Simulation summary

(0001)-oriented β-Si<sub>3</sub>N<sub>4</sub> with 6.0 F per nm² and 6.0 NH per nm², surface F atom (bonded to Hf of the adsorbate; accepting 2 H bonds from N; 0.7 Å above the adsorbate-free surface's top heavy atom) beside reacted HfCp2Me2 (split into C11H13FHf (with F from the slab, with no bond to the surface) and CH3 (on Si)), θ = 0.67 nm⁻²
functional: r2SCAN on r2SCAN+rVV10 geometries
remark: other products may be lower
ground-state partial charge on F from Bader analysis: -0.73 e
Bader charge of F with the core hole (hole charge included): 0.01 e

adsorbate-free β-Ga<sub>2</sub>O<sub>3</sub>(010), F atom (in F4Mo; bonded to Mo, and to Ga of the surface; F-Mo 1.99 Å, F-surface Ga 1.94 Å) of reacted MoF6 (split into F4Mo (on Ga and O) and 2 × F (on Ga)), θ = 0.73 nm⁻²
functional: r2SCAN on r2SCAN+rVV10 geometries
remark: the surface is metastable, as it has a lower form; other products may be lower; less sure, as electrons probably drifted into a level that the hole pulls down
Bader charge of F with the core hole (hole charge included): -0.01 e
adsorbate's uptake of Bader electrons in response to core ionisation (overstates the charge transfer): 0.35

Ge(100)-(2×1) slab with one OH at the same end of every dimer in a row and one H at the opposite end, F atom (in C5H2F6O2; bonded to C; one of 6 alike) of reacted hexafluoroacetylacetone (enol) (turned into C5H3F6O3 (with OH from the slab, on Ge)), θ = 0.78 nm⁻²
functional: r2SCAN on r2SCAN+rVV10 geometries
remark: other products may be lower
ground-state partial charge on F from Bader analysis: -0.66 e
Bader charge of F with the core hole (hole charge included): 0.07 e
adsorbate's uptake of Bader electrons in response to core ionisation (overstates the charge transfer): 0.13
difference between the highest and lowest initial-state F 1s shifts of like atoms: 0.17 eV

additional F atom in a-Mo<sub>2</sub>C, single cell, lowest-energy site, Mo neighbors at 2.12, 2.13, 2.17 and 2.30 Å
functional: r2SCAN
remark: a most stable site has a host atom moved to another place, and a lower one may have been missed; a learned potential made the glass
QTAIM charge on F: -0.79 e
approximate partial atomic volume of fluorine: 8.9 Å^3
maximum host-atom displacement d<sub>max</sub> (found for carbon): 4.79 Å